Within DFT (r2SCAN), the iron interstitial in WN (tungsten mononitride) (space group Pm-3m) (remark: not checked against measurements) is found to have an E_sol(Fe) vs. bulk Fe of 0.61 eV.
A potassium dopant on an aluminum site in IrAl (space group Pm-3m) was studied in optB86b-vdW on r2SCAN geometries (remark: not checked against measurements; may not be converged with the cell's size), where its heat of solution of potassium (references: bulk K and bulk Al) equals 5.16 eV.